DFT results

According to PET-MAD-S 1.6 (machine-learned potential), LaPtAl3 (space group I4mm) has a lowest optical phonon frequency at Γ (imaginary shown as negative) of 73.34 cm⁻¹.

At the PBE level, O7 Si2 Sn1 Zn1 (space group No. 5) shows a lowest optical phonon frequency at Γ (imaginary shown as negative) of 21.57 cm⁻¹.

At the PBEsol+U level, fluorite PrO2 (space group No. 225) (under an applied pressure of 8 GPa) shows a lowest optical phonon frequency at Γ (imaginary shown as negative) of 283.7 cm⁻¹.

At the bond-order (force field) level, CdZnTe2 (space group P3m1) (-1.5% uniaxial strain along [11-20]) shows a lowest optical phonon frequency at Γ (imaginary shown as negative) of 61.46 cm⁻¹.